First-principles data

GGA-PBEsol predicts that monoclinic SnSi₂O₆ (C2) has a formation energy from the elements of -2.33 eV per atom.
GGA-PBE gives niningerite (magnesium sulfide) (under biaxial strain of +2% in the (001) plane, other dimensions fixed) a theoretical energy gap of 2.63 eV.
MACE-MPA-0 (machine-learned potential) predicts that tetragonal ordered Cs₀.₅Rb₀.₅Cl₀.₅I₀.₅ (P4mm) has a bulk modulus B of 7 GPa.
GGA-PBE gives trigonal ordered Ga₀.₅Al₀.₅N (P3m1) (+1.5% (11-20) biaxial strain) an ε_zz (z normal to the (11-20) plane) of -0.812 %.